According to r²SCAN, a Ga atom (bonded to 5 O; 3.59 Å from the defect) at an O vacancy holding one H (charge +1; as H on metal; the missing O was bonded to 3 Ga; nearest metals Ga at 1.7 Å, Ga at 2.1 Å, Ga at 3.0 Å, Ga at 3.0 Å and Zn at 3.1 Å) in amorphous Ga-Zn-O with Ga:Zn = 2:1 (remark: not checked against measurements; a learned potential made the glass; without the cell's charged background, about 0.2 eV higher per unit of positive charge; with the core hole its sign may differ) has an initial-state Ga 1s binding-energy shift (relative to its element's mean in the defect-free film) of 0.20 eV and an initial-state Ga 1s binding-energy shift (relative to the same atom without the defect) of 0.01 eV. At the r²SCAN level, a Ga atom (bonded to 4 O; 2.92 Å from the defect) at an O vacancy holding two H (charge 0; as two H on metals; the missing O was bonded to 3 Ga; nearest metals Ga at 2.1 Å, Ga at 2.3 Å, Ga at 2.9 Å, Zn at 3.0 Å and Ga at 3.2 Å) in amorphous In-Ga-Zn oxide (In:Ga:Zn = 1:4:1) (remark: not checked against measurements; a learned potential made the glass; includes a lasting rearrangement of the glass; with the core hole its sign may differ) shows an initial-state Ga 1s binding-energy shift (relative to its element's mean in the defect-free film) of 0.20 eV and an initial-state Ga 1s binding-energy shift (relative to the same atom without the defect) of 0.08 eV. According to r²SCAN, a Ga atom (bonded to 4 O; 2.88 Å from the defect) at an O vacancy with one H 2.6 Å away (charge -1; as H on metal; the missing O was bonded to 3 In and 1 Zn; the metals nearest to the vacant site are In at 1.8 Å, Zn at 2.3 Å, In at 2.3 Å, In at 2.6 Å and Zn at 2.8 Å) in a-InGaZnO (In:Ga:Zn = 2:1:3) (remark: not checked against measurements; a learned potential made the glass; it may ionize in a larger cell; metals trap two of the electrons, and in HSE06 such forms are almost never as stable as charge +1; without the cell's charged background, about 0.2 eV higher per unit of positive charge; with the core hole its sign may differ) has an initial-state Ga 1s binding-energy shift (relative to its element's mean in the defect-free film) of 0.14 eV and an initial-state Ga 1s binding-energy shift (relative to the same atom without the defect) of 0.02 eV. According to r²SCAN, a Ga atom (bonded to 4 O; 2.26 Å from the defect) at interstitial H (charge +1; as a hydroxyl; nearest metals Ga at 2.3 Å, Zn at 2.3 Å, Zn at 2.7 Å, Ga at 2.8 Å and In at 3.0 Å) in a-InGaZnO₄ (low density, 5.53 g/cc) (remark: not checked against measurements; a learned potential made the glass; without the cell's charged background, about 0.2 eV higher per unit of positive charge; with the core hole its sign may differ) has an initial-state Ga 1s binding-energy shift (relative to its element's mean in the defect-free film) of 0.15 eV and an initial-state Ga 1s binding-energy shift (relative to the same atom without the defect) of 0.33 eV. According to r²SCAN, a Ga atom (bonded to 5 O; 2.81 Å from the defect) at interstitial H (charge +1; as a hydroxyl; nearest metals Ga at 2.4 Å, Ga at 2.5 Å, Ga at 2.6 Å, In at 2.8 Å and Ga at 2.8 Å) in amorphous In-Ga-O with In:Ga = 1:5 (remark: not checked against measurements; a learned potential made the glass; without the cell's charged background, about 0.2 eV higher per unit of positive charge; with the core hole its sign may differ) has an initial-state Ga 1s binding-energy shift (relative to its element's mean in the defect-free film) of 0.33 eV and an initial-state Ga 1s binding-energy shift (relative to the same atom without the defect) of 0.52 eV. According to r²SCAN, a Ga atom (bonded to 4 O; 3.95 Å from the defect) at interstitial H (charge -1; as H on metal; nearest metals Ga at 1.6 Å, Ga at 2.3 Å, Ga at 3.0 Å, Ga at 3.1 Å and Ga at 3.2 Å) in amorphous-phase Ga₂O₃ (remark: not checked against measurements; a learned potential made the glass; usually not the lowest form at this charge; without the cell's charged background, about 0.2 eV higher per unit of positive charge; with the core hole its sign may differ) has an initial-state Ga 1s binding-energy shift (relative to its element's mean in the defect-free film) of -0.14 eV and an initial-state Ga 1s binding-energy shift (relative to the same atom without the defect) of 0.04 eV. At the r²SCAN level, a Ga atom (bonded to 4 O; 3.00 Å from the defect) at interstitial H (charge +1; as a hydroxyl; nearest metals Ga at 2.3 Å, Ga at 2.7 Å, In at 2.7 Å, Ga at 2.8 Å and Ga at 2.9 Å) in amorphous In-Ga-O with In:Ga = 1:2 (remark: not checked against measurements; a learned potential made the glass; includes a lasting rearrangement of the glass; without the cell's charged background, about 0.2 eV higher per unit of positive charge; with the core hole its sign may differ) shows an initial-state Ga 1s binding-energy shift (relative to its element's mean in the defect-free film) of 0.15 eV and an initial-state Ga 1s binding-energy shift (relative to the same atom without the defect) of 0.04 eV. According to r²SCAN, a Ga atom (bonded to 5 O; to 4 O without the defect; 2.34 Å from the defect) at interstitial H (charge -1; as a hydroxyl; nearest metals Ga at 2.3 Å, Ga at 2.3 Å, Zn at 2.8 Å, Zn at 3.0 Å and In at 3.0 Å) in a-InGaZnO (In:Ga:Zn = 1:2:1) (remark: not checked against measurements; a learned potential made the glass; metals trap two of the electrons, and in HSE06 such forms are almost never as stable as charge +1; includes a lasting rearrangement of the glass; without the cell's charged background, about 0.2 eV higher per unit of positive charge; with the core hole its sign may differ) has an initial-state Ga 1s binding-energy shift (relative to its element's mean in the defect-free film) of -0.40 eV and an initial-state Ga 1s binding-energy shift (relative to the same atom without the defect) of -0.45 eV. At the r²SCAN level, a Ga atom (bonded to 4 O; 2.73 Å from the defect) at interstitial H (charge +1; as a hydroxyl; nearest metals Ga at 2.3 Å, Zn at 2.3 Å, Ga at 2.7 Å, Ga at 3.0 Å and Ga at 3.6 Å) in amorphous Ga-Zn-O with Ga:Zn = 5:1 (remark: not checked against measurements; a learned potential made the glass; without the cell's charged background, about 0.2 eV higher per unit of positive charge; with the core hole its sign may differ) shows an initial-state Ga 1s binding-energy shift (relative to its element's mean in the defect-free film) of 0.02 eV and an initial-state Ga 1s binding-energy shift (relative to the same atom without the defect) of -0.21 eV. According to r²SCAN, a Ga atom (bonded to 5 O; to 4 O without the defect; 3.95 Å from the defect) at an O vacancy holding one H (charge +1; as H on metal; the missing O was bonded to 3 In and 1 Ga; nearest metals In at 2.1 Å, In at 2.3 Å, In at 2.3 Å, Ga at 2.4 Å and Ga at 3.7 Å) in a-InGaZnO (In:Ga:Zn = 3:2:1) (remark: not checked against measurements; a learned potential made the glass; without the cell's charged background, about 0.2 eV higher per unit of positive charge; with the core hole its sign may differ) has an initial-state Ga 1s binding-energy shift (relative to its element's mean in the defect-free film) of -0.34 eV and an initial-state Ga 1s binding-energy shift (relative to the same atom without the defect) of -0.16 eV. According to r²SCAN, a Ga atom (bonded to 4 O; 2.98 Å from the defect) at an O vacancy holding one H (charge +1; as H on metal; the missing O was bonded to 1 In, 2 Ga and 1 Zn; nearest metals Ga at 2.0 Å, Zn at 2.1 Å, In at 2.3 Å, Ga at 2.4 Å and Ga at 3.4 Å) in amorphous In-Ga-Zn oxide (In:Ga:Zn = 2:3:1) (remark: not checked against measurements; a learned potential made the glass; includes a lasting rearrangement of the glass; without the cell's charged background, about 0.2 eV higher per unit of positive charge; with the core hole its sign may differ) has an initial-state Ga 1s binding-energy shift (relative to its element's mean in the defect-free film) of 0.02 eV and an initial-state Ga 1s binding-energy shift (relative to the same atom without the defect) of -0.13 eV. At the r²SCAN level, a Ga atom (bonded to 5 O; to 4 O without the defect; 2.47 Å from the defect) at interstitial H (charge -1; as a hydroxyl; nearest metals In at 2.4 Å, Ga at 2.4 Å, Ga at 2.5 Å, Ga at 2.8 Å and Ga at 3.1 Å) in amorphous In-Ga-O with In:Ga = 1:1 (remark: not checked against measurements; a learned potential made the glass; it may ionize in a larger cell; metals trap two of the electrons, and in HSE06 such forms are almost never as stable as charge +1; without the cell's charged background, about 0.2 eV higher per unit of positive charge; with the core hole its sign may differ) shows an initial-state Ga 1s binding-energy shift (relative to its element's mean in the defect-free film) of -0.09 eV and an initial-state Ga 1s binding-energy shift (relative to the same atom without the defect) of -0.34 eV. According to r²SCAN, a Ga atom (bonded to 4 O; 3.42 Å from the defect) at an O vacancy holding two H (charge 0; as two H on metals; the missing O was bonded to 2 Ga and 1 Zn; nearest metals Ga at 1.8 Å, Ga at 2.1 Å, Zn at 2.1 Å, Ga at 3.5 Å and Zn at 3.7 Å) in amorphous Ga-Zn-O with Ga:Zn = 1:1 (remark: not checked against measurements; a learned potential made the glass; with the core hole its sign may differ) has an initial-state Ga 1s binding-energy shift (relative to its element's mean in the defect-free film) of 0.18 eV and an initial-state Ga 1s binding-energy shift (relative to the same atom without the defect) of 0.09 eV. At the r²SCAN level, a Ga atom (bonded to 4 O; 2.97 Å from the defect) at interstitial H (charge -1; as H on metal; nearest metals Zn at 1.6 Å, In at 1.9 Å, Ga at 2.8 Å, In at 2.9 Å and Ga at 3.0 Å) in amorphous In-Ga-Zn oxide (In:Ga:Zn = 4:1:1) (remark: not checked against measurements; a learned potential made the glass; usually not the lowest form at this charge; includes a lasting rearrangement of the glass; without the cell's charged background, about 0.2 eV higher per unit of positive charge; with the core hole its sign may differ) shows an initial-state Ga 1s binding-energy shift (relative to its element's mean in the defect-free film) of 0.12 eV and an initial-state Ga 1s binding-energy shift (relative to the same atom without the defect) of 0.02 eV. At the r²SCAN level, a Ga atom (bonded to 4 O; 3.27 Å from the defect) at an O vacancy (charge 0; the missing O was bonded to 3 Ga; nearest metals Ga at 1.6 Å, Ga at 2.5 Å, Zn at 2.6 Å, Ga at 2.6 Å and Ga at 3.3 Å) in a-InGaZnO (In:Ga:Zn = 1:3:2) (remark: not checked against measurements; a learned potential made the glass; with the core hole its sign may differ) shows an initial-state Ga 1s binding-energy shift (relative to its element's mean in the defect-free film) of 0.16 eV and an initial-state Ga 1s binding-energy shift (relative to the same atom without the defect) of -0.10 eV. According to r²SCAN, a Ga atom (bonded to 4 O; 2.44 Å from the defect) at interstitial H (charge +1; as a hydroxyl; nearest metals Ga at 2.4 Å, Ga at 2.5 Å, Zn at 2.8 Å, In at 3.4 Å and Zn at 3.5 Å) in a-InGaZnO (In:Ga:Zn = 1:3:6) (remark: not checked against measurements; a learned potential made the glass; without the cell's charged background, about 0.2 eV higher per unit of positive charge; with the core hole its sign may differ) has an initial-state Ga 1s binding-energy shift (relative to its element's mean in the defect-free film) of 0.64 eV and an initial-state Ga 1s binding-energy shift (relative to the same atom without the defect) of 0.56 eV. At the r²SCAN level, a Ga atom (with a share of the trapped electrons; neighbours O at 1.86, 1.93 and 2.00 Å; nearest metal Zn at 2.60 Å; 1.72 Å from the defect) at an O vacancy (charge 0; the missing O was bonded to 1 Ga and 3 Zn; nearest metals Zn at 1.5 Å, Ga at 1.7 Å, Zn at 2.2 Å, Zn at 2.2 Å and Zn at 3.3 Å) in amorphous Ga-Zn-O with Ga:Zn = 1:2 (remark: not checked against measurements; a learned potential made the glass; with the core hole its sign may differ) shows an initial-state Ga 1s binding-energy shift (relative to its element's mean in the defect-free film) of 0.22 eV and an initial-state Ga 1s binding-energy shift (relative to the same atom without the defect) of -0.06 eV. At the r²SCAN level, a Ga atom (bonded to 3 O and 1 H; to 4 O without the defect; 1.54 Å from the defect) at an O vacancy holding one H (charge -1; as H on metal; the missing O was bonded to 1 In, 1 Ga and 1 Zn; nearest metals Ga at 1.5 Å, Zn at 1.9 Å, In at 2.0 Å, Zn at 3.4 Å and Zn at 3.7 Å) in a-InGaZnO (In:Ga:Zn = 2:1:2) (remark: not checked against measurements; a learned potential made the glass; it may ionize in a larger cell; metals trap two of the electrons, and in HSE06 such forms are almost never as stable as charge +1; without the cell's charged background, about 0.2 eV higher per unit of positive charge; with the core hole its sign may differ) shows an initial-state Ga 1s binding-energy shift (relative to its element's mean in the defect-free film) of 0.17 eV and an initial-state Ga 1s binding-energy shift (relative to the same atom without the defect) of 0.26 eV. According to r²SCAN, a Ga atom (bonded to 4 O; to 5 O without the defect; 2.66 Å from the defect) at an O vacancy holding two H (charge +2; as one H on metal and a hydroxyl; the missing O was bonded to 1 In, 2 Ga and 1 Zn; nearest metals Ga at 1.7 Å, Zn at 2.0 Å, In at 2.2 Å, Ga at 2.9 Å and In at 3.8 Å) in a-InGaZnO (In:Ga:Zn = 2:1:1) (remark: not checked against measurements; a learned potential made the glass; without the cell's charged background, about 0.2 eV higher per unit of positive charge; with the core hole its sign may differ) has an initial-state Ga 1s binding-energy shift (relative to its element's mean in the defect-free film) of 0.25 eV and an initial-state Ga 1s binding-energy shift (relative to the same atom without the defect) of -0.06 eV. At the r²SCAN level, a Ga atom (bonded to 5 O; 3.55 Å from the defect) at an O vacancy holding two H (charge 0; as two H on metals; the missing O was bonded to 2 In and 1 Ga; nearest metals Ga at 1.9 Å, In at 2.0 Å, In at 2.1 Å, In at 3.4 Å and In at 3.8 Å) in amorphous In-Ga-O with In:Ga = 2:1 (remark: not checked against measurements; a learned potential made the glass; the structure isn't a minimum in HSE06; includes a lasting rearrangement of the glass; with the core hole its sign may differ) shows an initial-state Ga 1s binding-energy shift (relative to its element's mean in the defect-free film) of -0.06 eV and an initial-state Ga 1s binding-energy shift (relative to the same atom without the defect) of 0.06 eV. According to r²SCAN, a Ga atom (neighbours O at 1.84, 1.94, 1.95, 1.99 and 2.11 Å; nearest metal Zn at 2.90 Å) in amorphous Ga-Zn oxide (Ga:Zn = 1:5) (defect-free, quenched sample 3) (remark: not checked against measurements; a learned potential made the glass) has an initial-state Ga 1s binding-energy shift (relative to its element's mean in the defect-free film) of 0.15 eV.